Calculated properties

| compound | symmetry | case | functional | remark | result |
|---|---|---|---|---|---|
| cubic diamond (C) | - | substitutional Ca (CaC), neutral | PBEsol | rough, as its electronic state depends on the k-points; the force constants are rough; sensitive to a small gap between the defect's levels | minimum principal value of the onsite force-constant tensor Φii of the calcium atom 17.5 eV/Å²; middle eigenvalue of the on-site force-constant matrix of Ca 28.1 eV/Å²; on-site IFC of Ca (stiffest axis) 57.6 eV/Å² |
| 2H-MoTe2 (P63/mmc) with As on 1.56% of the Te sites (4.1×10²⁰ cm⁻³) | - | bulk layered crystal, periodic array of neutral dopants, at the undoped r2SCAN+rVV10 lattice, no spin-orbit coupling | LAK on r2SCAN+rVV10 geometries | not checked against measurements | doping-induced energy shift of the lowest VBM sublevel, minority spin -0.299 eV; spectral weight of the lowest VBM-derived level (minority spin) 16 %; dopant-induced shift ΔE of the second-lowest sublevel of the minority-spin valence-band edge 0.142 eV; spectral weight of the second-lowest-energy component of the split valence band maximum in the minority-spin channel 81 % |
| amorphous ternary oxide containing gallium and zinc in a mole ratio of 1 to 1 | - | O atom (bonded to 2 Ga and 1 Zn; 2.78 Å from the defect) at an O vacancy (charge 0; the missing O was bonded to 2 Ga and 1 Zn; nearest metals Ga at 1.2 Å, Ga at 1.7 Å, Zn at 2.7 Å, Ga at 3.1 Å and Zn at 3.3 Å) | r2SCAN | such values missed their lab check; a learned potential made the glass | ¹⁷O QCC (C_Q) 5.20 MHz; electric field gradient asymmetry parameter 0.75 |
| a-InGaZnO (In:Ga:Zn = 5:1:3) | - | In atom (with a share of the trapped electrons; neighbours O at 2.08, 2.12, 2.17 and 2.59 Å; nearest metal In at 3.03 Å; 1.7 Å from the defect) at an O vacancy (charge 0; the missing O was bonded to 2 In, 1 Ga and 1 Zn; nearest metals In at 1.7 Å, In at 1.9 Å, Zn at 2.6 Å, Ga at 3.2 Å and Ga at 3.3 Å) | HSE06 on r2SCAN geometries | such values missed their lab check, which had only other elements; a learned potential made the glass | ¹¹⁵In quadrupole coupling C_Q (eQV_zz/h) 162 MHz; electric field gradient asymmetry parameter 0.22 |
| amorphous ternary oxide containing indium and zinc in a mole ratio of 1 to 1 | - | Zn atom (bonded to 4 O; 3.87 Å from the defect) at interstitial H (charge -1; as a hydroxyl; nearest metals In at 2.5 Å, In at 2.7 Å, In at 2.8 Å, In at 2.8 Å and In at 3.1 Å) | r2SCAN | such values missed their lab check; a learned potential made the glass; it may ionize in a larger cell; metals trap two of the electrons, and in HSE06 such forms are almost never as stable as charge +1 | ⁶⁷Zn C_Q -14.6 MHz; electric field gradient asymmetry parameter 0.81 |
| periclase (MgO) | - | complex formed by a Sc dopant on a Mg site and a missing O atom (ScMg–VO), in its lowest form at each charge | r2SCAN | not checked against measurements | donor level (0/+) above Ev 4.92 eV; ∂(ε(+1/0) − E_VBM)/∂P 8 meV/GPa; rate of change with pressure of EC − ET for the (+1/0) level 53 meV/GPa |
| electron-impact ion-pair formation from gas-phase TaCl4(NH2) giving TaCl3(NH2)⁺ and Cl⁻ | - | - | CCSD(T)//ωB97X-D3(BJ) | not checked against measurements | 0 K thermochemical limit for the reaction 7.12 eV |
| amorphous In-Ga oxide (In:Ga = 2:1) | - | O atom (bonded to 2 In and 1 Ga; 2.93 Å from the defect) at interstitial H (charge -1; as H on metal; nearest metals In at 1.9 Å, In at 2.3 Å, Ga at 3.0 Å, Ga at 3.1 Å and In at 3.2 Å) | LAK on r2SCAN geometries | such values missed their lab check; a learned potential made the glass; usually not the lowest form at this charge | ¹⁷O QCC (C_Q) 5.50 MHz |
| Si2N2O | Cmc21 | Mn on Si's site, charge -2, spin 5/2, about C1 symmetry, nucleus: O with 1 Si at 1.56 Å and 1 Mn at 1.92 Å, 1.92 Å from the atom with the most spin | PBEsol on HSE06 geometries | - | ¹⁷O isotropic hyperfine coupling constant -4.95 MHz; ¹⁷O anisotropic hfi parameter (A∥ − a)/2 -0.72 MHz; CQ(¹⁷O) -1.92 MHz; site spin magnetisation (Voronoi-cell integration) 0.123 electrons |
| extra Ga atom at an interstitial site near the amorphous Al2O3/amorphous InGa3Zn2O8 interface | - | 1.3 Å into the amorphous InGa3Zn2O8 from interface 1, bonded to 4 O at charge +3, bonded to 1 Ga + 3 O at charge +1 | HSE06 | one site in one model; a metastable level; includes a wider rearrangement of the stack; the defect moves or rebonds away from this site; not converged with the cell's size; an unsure charge correction; this method missed its lab check; includes rebonding | optical (vertical) transition level ε_opt(+1→+2) with respect to the valence band maximum of amorphous InGa3Zn2O8 0.42 eV; ionic relaxation energy in charge state +2 after a vertical transition from charge state +1 1.92 eV; mass-weighted displacement ΔQ between charge states +2 and +1 15.1 amu^½ Å |
| interstitial H in amorphous In-Hf-Zn oxide (In:Hf:Zn = 3:1:2) | - | 145-atom sample no. 3 | HSE06 + transition-state theory with r2SCAN prefactors | a learned potential made the glass; the activation energy is too high, to judge by measurements on In-Ga-Zn oxides | Arrhenius Ea of defect diffusivity D, charge +1, 100–400 °C 1.25 eV; Arrhenius pre-exponential of the diffusivity as log10(D0 in cm²/s), q = +1, T = 100–400 °C -1.6 |
| clean (111) surface of iridium | - | band of the antisymmetric B-F stretch of F bonded to B (one mode per cell) at the reacting site before the step F* + BF2* → BF3 (earlier: BF3 dissociates at its bond to F), 1.0 nm² cell | rev-vdW-DF2 | - | d_avg of the bonds involved in the stretching mode 1.334 Å |
| alpha-Al2O3 | - | interstitial Mo atom (Mo_i), charge +2, spin 1, about S6 symmetry, nucleus: Al with 6 O at 1.82 to 2.00 Å, 3.71 Å from the atom with the most spin, mean of 6 alike | PBEsol on HSE06 geometries | - | aluminum-27 nuclear quadrupole coupling eQV_zz/h -2.84 MHz; site spin magnetisation (Voronoi-cell integration) 0.003 electrons |
| amorphous ternary oxide containing gallium and zinc in a mole ratio of 2 to 1 | - | Ga atom (bonded to 4 O; 3.35 Å from the defect) at interstitial H (charge +1; as a hydroxyl; nearest metals Ga at 2.5 Å, Ga at 2.6 Å, Ga at 2.7 Å, Zn at 2.9 Å and Ga at 2.9 Å) | LAK on r2SCAN geometries | such values missed their lab check; a learned potential made the glass; includes a lasting rearrangement of the glass | ⁷¹Ga quadrupole coupling C_Q (eQV_zz/h) 18.8 MHz |
| Ga,F-codoped polar orthorhombic Hf0.5Zr0.5O2 (Pca2₁) with Ga on 3.12% of cation sites and F on 1.56% of anion sites | - | stress-free, one quasi-random Zr16Hf15GaO63F cell | r2SCAN | not checked against measurements | mean high-frequency relative permittivity 4.83 |
| 4H-SiC | P63mc | complex formed by a Mg dopant on a Si site and a C interstitial (Mg_Si–C_i), on the quasi-cubic site of Si, net spin 0 μB at charge +2 and 1 μB at charge +1, in a metastable form at charge +2 | DD-r2SCAN | it has rearranged away from the named sites; the same atoms are lower as another defect | mass-weighted displacement ΔQ between charge states +2 and +1 1.06 amu^½ Å; maximum atomic displacement between charge states +2 and +1 0.13 Å |
| RuO2 | P42/mnm | He bound to the O vacancy | PBEsol on rescaled r2SCAN geometries | not checked against measurements; run without spin, though r2SCAN would give the crystal moments; it has a very soft mode at the vacancy, so its vibrations are rough | common logarithm of the vacancy content per matrix atom that puts half of the He in He–vacancy complexes at 100 °C -16.8; common logarithm of the vacancy content per matrix atom that puts half of the He in He–vacancy complexes at 400 °C -9.7; common logarithm of the vacancy content per matrix atom that puts half of the He in He–vacancy complexes at 800 °C -6.5 |
| Mg-doped, O-deficient Pca2_1 Hf0.5Zr0.5O2 with Mg on 3.12% of cation sites and O vacancies on 1.56% (charge-compensating) plus 1.56% (uncompensated) of the O sites | - | stress-free, one quasi-random Zr16Hf15MgO62 cell | r2SCAN+rVV10 | - | effective coordination number of Mg 5.6; average length of bonds to Mg 2.121 Å; effective coordination number of Hf 6.7; average length of bonds to Hf 2.126 Å; effective coordination number of Zr 6.4; average length of bonds to Zr 2.142 Å |
| o-HfO2 | Pca21 | complex formed by a C dopant on an O site and a C dopant on an O site (CO–CO), charge -1, at a 4-fold site of O, C1 symmetry, atom: one of the defect's two C, with 1 C and 4 Hf as neighbours | r2SCAN | - | largest wavenumber from the one-atom partial Hessian (rest of the lattice frozen) 823 cm⁻¹; Einstein-oscillator wavenumber ν̃_E for one atom vibrating along its second-stiffest axis in an otherwise rigid lattice 772 cm⁻¹; single-atom vibrational frequency in the softest direction with all other atoms frozen 435 cm⁻¹ |
| cubic BAs | - | interstitial Ar atom (Ar_i) | r2SCAN | - | Bader charge on Ar for defect charge state q = +1 -0.17 e; Bader charge on Ar for defect charge state q = 0 -0.20 e |
| bulk GaAs (F-43m) in which 3.12% of the arsenic sites are occupied by tin (impurity density 6.9×10²⁰ cm⁻³) | - | periodic array of neutral dopants, at the undoped r2SCAN lattice, no spin-orbit coupling | r2SCAN | not checked against measurements | host-core-aligned shift of the valence band maximum (VBM) with doping 0.220 eV; spectral weight retained by the valence band edge 82 %; VBM weight on Sn 12 %; doping-induced conduction band edge shift (aligned at the host cores) 0.068 eV; fraction of spectral weight preserved at the conduction band edge 90 %; tin character of the conduction band edge 0.4 % |
| Al(C2H5)2* + CuCl* → Al(C2H5)2Cl* + Cu* reaction on the θ phase of CuAl2, (101) surface, Al/Cu-terminated | - | - | rev-vdW-DF2 | this method missed its lab check; the saddle is only one stage's, and another may be higher; DFT didn't follow the whole path | E_act vs. separately adsorbed reactants 0.00 eV |
| rutile SnO2 | P42/mnm | Cu dopant on a Sn site (CuSn), charge 0, spin 3/2, about C2v symmetry, nucleus: Sn with 6 O at 2.05 to 2.09 Å, 3.15 Å from the atom with the most spin, mean of 2 alike | r2SCAN on HSE06 geometries | the ground state is unsure | site spin magnetisation (Voronoi-cell integration) -0.002 electrons |
| regular Si-O bond near the interface of nitrided SiO2 on Si0.75Ge0.25(110) strained to Si | - | 0.0 Å into the amorphous SiO2 from interface 1, total charge 0, reaction: among the atoms of Si-O + H2, a step that breaks H-H and forms Si-H and O-H | HSE06 | one path at one site in one model; a more direct path may be much lower; not checked against measurements | transition-state energy relative to the isolated neutral site and gas-phase H2 2.29 eV |